With PET-OMat-S (machine-learned potential), we obtain for W5Ta4Co (P4/mmm) an incompressibility of 241 GPa.

Calculations on Ge2 Ru4 Si2 Ta1 Zr2 (#71) with PET-OMAD-S (machine-learned potential) yield an incompressibility of 193 GPa.

With SevenNet-l3i5 (machine-learned potential), we obtain for Al5 Ga2 Sb7 (#160) an incompressibility of 39 GPa.

Calculations on Ge2 La1 Mn1 Ti1 (#119) with LDA yield an incompressibility of 110 GPa.

With vdW-DF-cx, we obtain for CaSnS2 (P4/nmm) (started as P21/m) an incompressibility of 58 GPa.

Experimentally, O (solid) has a bulk modulus of 2.2 GPa. Calculations on O (Cmcm) (started as Cmcm) with r2SCAN+D3(BJ) yield an incompressibility of 16 GPa.

Calculations on Ga2 Hf1 Ni1 (#63) with PBEsol yield an incompressibility of 152 GPa.

Calculations on Al6 Ni3 Pt1 Ru2 (#123) with PBEsol yield an incompressibility of 190 GPa.

Calculations on Hg1 Mg1 Pd2 Sr1 (#119) (in the SrMgPd2Zn lattice) with r2SCAN yield an incompressibility of 96 GPa.

Calculations on gallium(III) arsenate (#14) with r2SCAN yield an incompressibility of 224 GPa.

With optB88-vdW, we obtain for Po3 Sc4 Te1 (#221) an incompressibility of 57 GPa.

With SevenNet-l3i5 (machine-learned potential), we obtain for RuSi3O8 (Immm) an incompressibility of 299 GPa.